Calculated properties

| formula | space group | method | calculated band gap [eV] |
|---|---|---|---|
| SrAg2Se2 | C2/c, no. 15 | DD-r²SCANH | 1.57 |
| Au5Cd4 | I4/mmm, no. 139 | r²SCAN+rVV10 | 0.00 |